We ran PET-OMat-S (machine-learned potential) on trigonal Ca2SrF6 [P-31m] ((0001) in-plane biaxial strain of +1.6%) and found that its energy relative to the unstrained cell is 1.923 meV/atom and its mean in-plane stress, positive in tension is 1.101 GPa.